Hg2Mg2CsAs3 [Pmmm, orthorhombic] by DFT-r2SCAN -> hole mass (harmonic mean over directions) 0.225 m_e